First-principles data

When PH3 adsorbed on amorphous HfO2 with 6.7 OH per nm² (1.19 nm² cell) is calculated with transition-state theory on rev-vdW-DF2//r2SCAN+rVV10 (remark: not checked against measurements; one patch of a glass that a learned potential made), the Arrhenius activation energy for molecular desorption (250 °C) is 0.38 eV, the base-10 logarithm of the rate constant for desorption of the intact molecule in s⁻¹ at 150 °C is 10.3, the base-10 logarithm of the rate constant for desorption of the intact molecule in s⁻¹ at 250 °C is 11.2, the base-10 logarithm of the rate constant for desorption of the intact molecule in s⁻¹ at 350 °C is 11.8 and the base-10 logarithm of the rate constant for desorption of the intact molecule in s⁻¹ at 450 °C is 12.2.
We ran harmonic transition-state theory on optB88-vdW//rev-vdW-DF2 on C₂H₆(a) → C₂H₅(a) + H(a) on NiAl(110)-Al/Ni (remark: the same calculation in rev-vdW-DF2 missed its lab check on barriers) and found that its log10(k_1/s⁻¹), forward step, T = 200 °C is -2.3, its log10(k_1/s⁻¹), forward step, T = 300 °C is 0.1, its log10(k_1/s⁻¹), forward step, T = 400 °C is 1.8, its lg(k_rev/s⁻¹) at 300 °C, site-normalised, unit coverages is 6.6 and its log10 of the reactive sticking coefficient at 300 °C is -11.7.
We ran CCSD(T)//ωB97X-D3(BJ) on the vapor-phase ligand metathesis of WF₆ with AlCl₃ giving WClF₅ and AlCl₂F (remark: not checked against measurements; a lower saddle may exist; its basis overbinds saddles with such heavy atoms, so the barrier is probably too low) and found that its enthalpy change at 298 K from the separated reactants to the singlet activated complex of step 2 of 2 is 31.9 kJ mol⁻¹.
When a Sb-on-Al substitution (Sb_{Al}) in zinc-blende aluminum arsenide (F4̄3m) is calculated with DFT (r2SCAN), the number of unpaired electrons in the +2 charge state is 0.0, the number of unpaired electrons in the +1 charge state is 1, the number of unpaired electrons in the 0 charge state is 0.0 and the local magnetic moment on the Sb atom in charge state +1, within its PAW sphere is 0.10 μB.
We ran HISS on an Ag-on-Ti substitution (Ag_{Ti}) in rutile titanium dioxide (total spin moment of 0 μB in the +1 charge state and 1 μB in the 0 charge state) (remark: the same atoms are lower as another defect; depends on the cell's size; such barriers missed their lab check, and real ones can be far lower) and found that its ΔE_b for e⁻ capture (Marcus), initial charge state +1 is 1.26 eV.
We ran PBEsol on HSE06 geometries on Al on Ge's site in rutile GeO2 (P42/mnm) (charge 0, spin 1/2, about Cs symmetry, nucleus: Ge with 6 O at 1.83 to 2.02 Å, 2.02 Å from the atom with the most spin) and found that its ⁷³Ge quadrupolar coupling constant is -11.5 MHz and its Voronoi atomic spin population ρ is -0.004 electrons.
We ran harmonic transition-state theory on optB88-vdW//rev-vdW-DF2 on the reaction MoO2(C2H5)Br* + H* → MoO2Br* + C2H6* on Mo(110) (remark: the same calculation in rev-vdW-DF2 missed its lab check on barriers; the saddle is only one stage's, and another may be higher; DFT didn't follow the whole path) and found that its log10 of the forward rate constant in s⁻¹ at 200 °C, per site at unit coverages is -1.5, its log10 of the forward rate constant in s⁻¹ at 300 °C, per site at unit coverages is 1.2, its log10 of the forward rate constant in s⁻¹ at 400 °C, per site at unit coverages is 3.0 and its lg(k_rev/s⁻¹) at 300 °C, site-normalised, unit coverages is 3.0.
We ran r2SCAN+rVV10 on the α-PbO₂ phase of TiO₂ with 1 La substituting for Ti and 1 F for O per 16-formula-unit cell (stress-free P1 structure, lowest-energy arrangement identified) (remark: not checked against measurements; the α-PbO2-type cell is partly reconstructed; the α-PbO2-type cell's phonons weren't tested) and found that its average distance from Ti to its bonded neighbors is 1.937 Å, its effective number of neighbours coordinating titanium is 5.4, its average distance from La to its bonded neighbors is 2.341 Å and its effective number of neighbours coordinating lanthanum is 6.3.
We ran harmonic free energies on optB88-vdW//rev-vdW-DF2 on O/Ni(111) adlayer system with atomic O (cell cross-section 0.85 nm^2) (remark: not checked against measurements; rough, and ignores reactions) and found that its equilibrium surface coverage at 400 °C under 10 Pa of O₂ is 9.4 per nm².
We ran r2SCAN-D4//ωB97X-D3(BJ) on the gas-phase dissociative ionization e⁻ + MoEt → Mo + C2H5⁺ + 2 e⁻ (remark: not checked against measurements) and found that its thermochemical threshold at 0 K is 10.02 eV.
We ran ωB97M-V/SMD//B3LYP-D4 on the first transition state in the aqueous cleavage of the In-O bond of In(OH)2(H2O)-OIn(OH)2(H2O) (a cluster model of In2O3) by Cl⁻ (3 further explicit waters, etchant at 1 mol/L, a path on which the metal first binds the new group; at this point: In-Cl forms) and found that its In-O Wiberg bond order (bond to the leaving group) is 0.38, its IAO atomic charge at the In centre is 1.51 e, its charge of the departing O atom in the intrinsic atomic orbital basis is -0.91 e and its Wiberg bond order (WBO) of the forming indium–chlorine bond is 0.24.
When Sc- and H-doped o-HfO₂ (Pca2₁), Sc on 3.12% of cation sites and H on 1.56% of anion sites (fully relaxed, single Hf₃₁ScO₆₃H SQS) is calculated with DFT (PBEsol), the mean static relative permittivity at constant strain is 22.1, the clamped static relative permittivity along a (long axis) is 19.7, the ε_b at fixed strain (static) is 24.2 and the static dielectric tensor component ε_33 at fixed strain, with 3 along the polar axis c is 22.3.
When rutile TiO2 with 5 Zr for Ti in 8 formula units (one quasi-random cell, stress-free, space group Imm2) is calculated with DFT (PBEsol) (remark: not checked against measurements), the frequency of the lowest optical mode at Γ in the 24-atom cell without LO-TO splitting is 45 cm⁻¹ and the frequency of the highest zone-center optical mode (24 atoms per cell, no LO/TO splitting) is 785 cm⁻¹.
We ran r2SCAN+rVV10 on a free-standing Hf₀.₅Zr₀.₅O₂ slab (parent phase: monoclinic P21/c, orientation: (1̄11), cation layers: 6) (layered order with Hf and Zr each on every other plane, no surface passivation) (remark: not checked against measurements; the k-mesh can miss a band edge) and found that its ionisation potential averaged over the two faces is 6.83 eV, its mean electron affinity of the two faces is 2.88 eV and its theoretical energy gap (counting any surface states) is 3.95 eV.
We ran harmonic transition-state theory on optB88-vdW//rev-vdW-DF2 on the reaction Co(CH2CCH2)* → Co* + CH2CCH2* on Co(0001) (remark: the same calculation in rev-vdW-DF2 missed its lab check on barriers; the program warned about an electronic state) and found that its log10(k_1/s⁻¹), forward step, T = 200 °C is 8.8, its log10(k_1/s⁻¹), forward step, T = 300 °C is 9.5, its log10(k_1/s⁻¹), forward step, T = 400 °C is 10.0 and its lg(k_rev/s⁻¹) at 300 °C, site-normalised, unit coverages is 10.7.
When gadolinium-doped wurtzite Al₀.₈₃Sc₀.₁₇N (2.08% of cation sites) (no applied stress, one SQS realization with cell contents Al₃₉Sc₈GdN₄₈, uniformly poled (one domain)) is calculated with DFT (r2SCAN) (remark: not checked against measurements), the elastic constant C11 is 339 GPa, the elastic constant C12 is 141 GPa, the elastic constant C13 is 123 GPa, the elastic constant C33 is 282 GPa and the elastic constant C44 is 104 GPa.